Computed values

Task: estimate the anisotropic Eliashberg theory in PBEsol, with spin-orbit coupling result for Nb<sub>2</sub>Te<sub>2</sub>S (space group P2<sub>1</sub>/m, #11).
Answer: T<sub>c</sub> (anisotropic Eliashberg + SOC) 0.8 K

Q: What does anisotropic Eliashberg theory in PBEsol, with spin-orbit coupling give for cubic Laves phase HfW<sub>2</sub>?
A: The T<sub>c</sub> (anisotropic Eliashberg + SOC) is 0.0 K.

Task: estimate the anisotropic Eliashberg theory in PBEsol, with spin-orbit coupling result for Ir3Cu (space group Pm-3m).
Answer: T<sub>c</sub> (anisotropic Eliashberg + SOC) 11.6 K

Task: estimate the anisotropic Eliashberg theory in PBEsol, with spin-orbit coupling result for La<sub>2</sub>ZnBi<sub>4</sub> (space group P-4m2, #115).
Answer: T<sub>c</sub> (anisotropic Eliashberg + SOC) 0.1 K